Computed values

| Crystal | Theory | Remark | Schottky barrier to the conduction band [eV] | Schottky barrier to the valence band [eV] |
|---|---|---|---|---|
| Ccce AuSn4(001) on R-3m CdCl2(0001) | r2SCAN+rVV10 with HSE06 band edges | this method failed a lab check: a barrier's change between two metals on one substrate | 0.40 | 4.46 |